First-principles data

GeIrF6 (#148) by PBEsol (remark: doubtful) → unit-cell parameter a 5.168 Å, average distance from the Ge site to its 6 nearest neighbors 2.147 Å
RbYSnBr6 (#149) by MACE-MPA-0 (machine-learned potential) → G_VRH 4.63 GPa, Young's modulus (Voigt–Reuss–Hill average) 12.11 GPa, C11 20.58 GPa, C12 10.70 GPa, C13 7.66 GPa, C33 10.09 GPa
Ti4Cd3Hg (I4/mmm) by PBEsol → lowest ω_opt(Γ) (< 0 if imaginary) 77.23 cm⁻¹
GaTaO4 (C2/m) by PBEsol → average volume per atom 12.5 Å3/atom